First-principles data

## orthorhombic AgInS₂
r²SCAN results
magnetic moment: 0.00 μB per atom

## Au₃Ga₅Al (P3m1), (0001)-oriented surface
r²SCAN results
surface formation energy: 0.78 J/m²

## BaY₂SnSe₆ (C2/m)
r²SCAN results
density: 5.62 g cm⁻³
ΔE vs. competing phases: 35 meV atom⁻¹
cohesive energy: 4.58 eV/atom

## CoZn2Si (P21)
r²SCAN results
density: 7.37 g cm⁻³
ΔE vs. competing phases: 41 meV atom⁻¹
cohesive energy: 3.28 eV/atom
DOS at EF: 0.21 per eV per atom

## MoP2S2 (P63/mmc)
r2SCAN+rVV10 results
density: 3.84 g cm⁻³
ΔE vs. competing phases: 22 meV atom⁻¹
cohesive energy: 4.42 eV/atom

## CaBi (P6₃/mmc)
r²SCAN results
volume per atom: 34.3 Å³/atom

## Zr10CoPd10Pb9Bi (Pmm2)
r²SCAN results
K0: 118 GPa

## Fe7Ir2 (P-3m1)
r²SCAN results
G: 86 GPa
Young's modulus: 227 GPa

## MgB₂C₃ (C2/c)
r²SCAN results
ΔHf: -0.15 eV/atom

## K2TbNb5O15 (P4/mbm), (100) surface
r²SCAN results
remark: perhaps lowered by a distortion
surface formation energy: 0.88 J/m²

## VCrGe₂ (Fm3̄m)
r²SCAN results
ΔHf: -0.01 eV/atom

## rhombohedral Bi₂Se₃ (R3̄m)
rev-vdW-DF2 results
ΔHf: -0.38 eV/atom
measured: formation enthalpy -140.2 kJ/mol, or -0.2906 eV/atom (298 K)

## Nd₂CuAlO₆ (P2₁/c)
r²SCAN results
volume per atom: 11.1 Å³/atom

## FeCo5Pd2N2 (I4/mmm)
r²SCAN results
magnetic moment: 1.24 μB per atom

## GeBN₂Cl (P1)
r2SCAN+rVV10 results
magnetic moment: 0.00 μB per atom

## Si₃BC₃S (P3̄m1), (0001)-oriented surface
r2SCAN+rVV10 results
ionization potential (IP): 5.62 eV